First-principles data

reaction of adsorbed WOF4 with adsorbed BH2 to form adsorbed WOF3 and BH2F on W(110) by harmonic transition-state theory on rev-vdW-DF2 (remark: this method missed its lab check on barriers) → log₁₀(k1/s⁻¹), forward step, per site with θ = 1 for each adsorbed reactant, T = 200 °C 4.1, log₁₀(k1/s⁻¹), forward step, per site with θ = 1 for each adsorbed reactant, T = 300 °C 5.6, log₁₀(k1/s⁻¹), forward step, per site with θ = 1 for each adsorbed reactant, T = 400 °C 6.6, log10 kb (s⁻¹ per site, unit coverages) at 300 °C 1.2
Cu(111) (clean surface), reaction [CH3O3S]* + Ru(tmm)(CO)3 → [CH3O3S]Ru(tmm)(CO)2* + CO (Ru(tmm)(CO)3 = tricarbonyl(trimethylenemethane)ruthenium) at a full inhibitor layer of methanesulfonic acid (bound by MeSO3H → CH3SO3* + ½ H2; 5.4 per nm²), cell footprint 1.48 nm², gas pressure set to 10 Pa by transition-state theory on optB88-vdW//r2SCAN+rVV10 (remark: not checked against measurements; the reference layer relaxed to a lower form; with estimated vibrations) → Arrhenius activation energy of the gaseous product's desorption step, 250 °C 0.29 eV, log10[k_des(product) (s⁻¹)] at 250 °C 11.2
SiOH adsorbed on Mo(110) by RPBE//rev-vdW-DF2 (remark: the same calculation in rev-vdW-DF2 missed its lab check) → ΔE_form with H2O, SiH4 and H2 gases as the energy reference -1.82 eV
gas-phase ion-pair formation e⁻ + Mo(MeCp)(CO) → Mo(MeCp)⁻ + CO⁺ + e⁻ by PBE0-D3(BJ)//ωB97X-D3(BJ) (remark: not checked against measurements; a ground state's spin is unsure) → thermodynamic energy threshold E_thr at 0 K 15.46 eV